Task: estimate the DFT-HSE06 result for a monoclinic Cu2SiS3(201) slab in No. 9 (top layer S, then Si (out of SiS), S (out of CuS) and Cu, from the bulk band edges).
Answer: electron affinity χ 4.04 eV

Q: What does DFT-HSE06 give for a LiBiF6(10-14) slab in No. 148 (top layer a half layer of F, then a half layer of F and LiBiF2, from the bulk band edges)?
A: The electron affinity χ is 7.15 eV.